- Hf₄CoNi₃Ge₄ (I-42m), -2% (001) biaxial strain: DFT-r2SCAN density of states N(E) averaged over approximately EF ± 0.4 eV 0.540 states/eV per atom, E_strained − E_unstrained 11.57 meV atom⁻¹, avg. in-plane stress (+ = tension) -6.113 GPa